DFT results

Task: estimate the rev-vdW-DF2 result for subsurface interstitial N under the Rh(111) surface (the most weakly bound atom of an adsorbed layer of 10.6 N atoms/nm² (6 per cell), with the others left on the surface, most stable site up to 2.15 Å deep).
Answer: greatest distance moved by a host atom under the combined influence of the cell's N atoms 0.76 Å and energy cost of the host-lattice distortion caused by all N atoms in the cell together 2.48 eV

Q: What does rev-vdW-DF2 give for the H/Ru(0001) penetration TS (the most weakly bound atom of an adsorbed layer of 15.7 H atoms/nm² (9 per cell), with the others left on the surface, between its most stable site up to 2.15 Å deep and that 2.15 to 4.3 Å deep)?
A: The greatest distance moved by a host atom under the combined influence of the cell's H atoms is 0.11 Å and the energy cost of the host-lattice distortion caused by all H atoms in the cell together is 0.48 eV.